Simulation summary

1. amorphous In-Ga-Zn oxide (In:Ga:Zn = 1:2:1), O atom (of a hydroxyl; neighbours Zn at 1.99 Å (which has 4 O), Zn at 2.03 Å (4 O), Zn at 2.09 Å (4 O); H at 0.967 Å; 0.97 Å from the defect) at interstitial H (charge +1; as a hydroxyl; nearest metals Zn at 2.5 Å, Zn at 2.5 Å, Zn at 2.5 Å, Ga at 3.2 Å and Ga at 3.2 Å): HSE06 ΔSCF on r2SCAN geometries (remark: a learned potential made the glass; without the cell's charged background, about 0.2 eV higher per unit of positive charge) O 1s binding energy relative to the average for oxygen in the defect-free film 1.70 eV
2. C2H2 adsorbed on Rh(111) precovered with 6.0 CO per nm², 1.01 nm² cell: r2SCAN+rVV10//rev-vdW-DF2 (remark: the same calculation in rev-vdW-DF2 missed its lab check on clean surfaces; the slab's lower magnetic state isn't used) adsorption energy E_ads (negative = bound) -3.12 eV, change in adsorption energy relative to the clean surface (positive = weaker binding) 0.03 eV
3. amorphous Ga2O3, Ga atom (bonded to 4 O; 3.23 Å from the defect) at an O vacancy holding two H (charge 0; as two H on metals; the missing O was bonded to 4 Ga; nearest metals Ga at 1.8 Å, Ga at 2.1 Å, Ga at 2.2 Å, Ga at 2.3 Å and Ga at 3.2 Å): r2SCAN meta-GGA (remark: not checked against measurements; a learned potential made the glass; with the core hole its sign may differ) Ga 1s binding energy shift without final-state effects, relative to the Ga average in the defect-free film 0.15 eV, initial-state Ga 1s core-level shift (CLS) from the same atom's binding energy in the pristine structure 0.08 eV
4. non-crystalline Si2N2O, reaction Si-O + HCl → Si-Cl + H-O of one molecule with one Si-O bond, reactant complex, for one Si–O bond (1.63 Å, Si–O–Si angle 122°) chosen for a low-lying TS, with 3 O and 1 N around the attacked Si and 2 Si around the leaving O: r2SCAN+rVV10 (remark: a learned potential made the glass) Si···O separation of the attacked centre and the leaving atom 1.63 Å, Si–Cl distance (attacked atom to the molecule's Cl) 3.28 Å, internuclear distance r from the transferred H to the Cl of the attacking molecule 1.32 Å, O···H distance (leaving atom to transferred atom) 3.49 Å
5. decomposition of adsorbed CHC to adsorbed CH and adsorbed atomic carbon on Ni/Si-terminated NiSi(111): optB88-vdW//rev-vdW-DF2 (remark: the same calculation in rev-vdW-DF2 missed its lab check; the saddle has no imaginary mode on a rigid slab; the surface itself rearranges; the barrier may be too low, as DFT didn't follow the whole path) transition-state energy relative to the adsorbed reactant 1.57 eV
6. α-quartz SiO2 in P3221, Al on Si's site, charge +1, spin 1, about C2 symmetry: HSE06 hybrid DFT (remark: HSE06, which gave the structure, may spread the hole too far) total aluminum spin population -0.02 electrons, total oxygen spin population 2.06 electrons, total silicon spin population -0.04 electrons
7. gaseous methylhydrazine (MeNHNH2), N atom (bonded to H, N and C), isolated, in vacuum: r2SCAN on r2SCAN+rVV10 geometries ground-state q_Bader(N) -0.76 e, Bader atomic charge q(N) in the core-hole final state, hole charge counted -0.84 e
8. Mo + Xe system (two neutral atoms in free space), lowest-energy state found, zero impact parameter, as a function of c.m. collision energy: scalar-relativistic MP2 (remark: not checked against measurements) closest-approach distance at 1 eV 2.505 Å, closest-approach distance at 10 eV 1.865 Å, closest-approach distance at 30 eV 1.577 Å, closest-approach distance at 100 eV 1.262 Å, closest-approach distance at 300 eV 0.981 Å, closest-approach distance at 1000 eV 0.713 Å
9. WCl5* + SiH3* → WCl4* + SiH3Cl* on tetragonal WSi2(112) (Si termination): harmonic transition-state theory on rev-vdW-DF2 (remark: this method missed its lab check on barriers; the saddle is mainly another motion than the bond's breaking; a reactant or product has no intact minimum; further bonds break past the saddle) log10 k_fwd (s⁻¹ per site, unit coverages) at 200 °C 8.0, log10 k_fwd (s⁻¹ per site, unit coverages) at 300 °C 8.5, log10 k_fwd (s⁻¹ per site, unit coverages) at 400 °C 8.9
10. rhombohedral barium metatitanate, substitutional As on the O site: DD-RSH-CAM (remark: a charge may not be stable; this method missed its lab check) ε(1+/0) − E_v 3.36 eV, E_c − ε(1+/0) 1.94 eV, ε(0/1-) − E_v 3.51 eV, E_c − ε(0/1-) 1.79 eV
11. Ta(N(CH3)2)4(NH) adsorbed on N-terminated ε-TaN(10-11): rev-vdW-DF2 (remark: some starts fell apart, so it may be short-lived) closest Ta(ads)–N(surf) contact 2.07 Å, minimum Ta-Ta bond length between adsorbate and surface 2.93 Å, closest N(ads)–Ta(surf) contact 2.15 Å, longest Ta-N bond length in the adsorbate 2.24 Å, longest C-N bond length in the adsorbate 1.48 Å
12. non-crystalline InGaZnO4 formed by cooling at 270 kelvin per picosecond, O atom (bonded to 2 Ga and 2 Zn at 1.84 to 2.33 Å), melt-quench model no. 6, without defects: r2SCAN meta-GGA (remark: such values missed their lab check; a learned potential made the glass) ¹⁷O QCC (C_Q) 2.97 MHz, η (EFG) 0.46
13. a-InGaZnO (In:Ga:Zn = 2:1:1), Ga atom (neighbours O at 1.81, 1.81 and 1.85 Å; nearest metal Zn at 2.62 Å; 2.45 Å from the defect) with the most spin in its sphere at an O vacancy holding one H (charge 0; as H on metal; the missing O was bonded to 3 In and 1 Ga; nearest metals In at 1.8 Å, In at 2.4 Å, Ga at 2.5 Å, In at 3.5 Å and In at 3.6 Å): LAK on r2SCAN geometries (remark: a learned potential made the glass; this form is never the stable one in HSE06) atomic s spin population ρ_s in the PAW sphere 0.054 electrons, on-site p spin magnetisation within the PAW radius 0.089 electrons, on-site d spin population (PAW sphere) 0.017 electrons
14. interstitial O in amorphous In-Ga-O with an In/Ga atomic ratio of 1/1, E_F − E_CBM = 0, Δμ = 0 with respect to ½O2: HISS (remark: a learned potential made the glass; not checked against measurements, and a related check on crystals missed) site-to-site variation (standard deviation) of ΔH_f for the defect with charge 0 0.19 eV, site-to-site variation (standard deviation) of ΔH_f for the defect with charge -2 0.32 eV
15. pristine NiAl (110) facet, F atom (bonded to Mo; F-Mo 1.87 Å) of intact adsorbed MoF6, coverage 1.08 × 10¹⁴ cm⁻²: PBEsol ΔSCF on r2SCAN+rVV10 geometries (remark: its lab check passed, but had no case like this; partly dissociated, with a bond stretched by over 18%) F 1s binding energy (referenced to the Fermi level, calibrated to one measured line) 683.37 eV
16. V_O with added F near the a-HfO2/a-In2O3 interface, a-HfO2 side of interface 1, d = 1.0 Å: r2SCAN meta-GGA (remark: one site in one model; shallow levels aren't counted) q for E_VBM ≤ E_F ≤ E_CBM in a-In2O3 1 e